Calculated properties

[mTASK] LiLuS2 in R-3m: me* = 0.42 m0
[WC] GaAl2P2N in Imm2, No. 44: me* = 0.22 m0
[optB86b-vdW] Mg2LaZnP3 in P63/mmc: me* = 0.46 m0
[r²SCAN] BiSbNb2O8 in Cm (remark: doubtful: two programs disagree under PBEsol): me* = 1.51 m0
[TASK] LiBaIrH6 in F-43m, No. 216: me* = 0.66 m0
[LDA (VWN)] NaBaHgAs in F-43m, No. 216: me* = 0.18 m0
[AM05] BaHfAs2O8 in C2/m (remark: doubtful): me* = 0.94 m0
[HSE] Ga4Al2Sb3P3 in P3m1, No. 156 (remark: doubtful: the gap is so narrow that the bands may be inverted): me* = 0.20 m0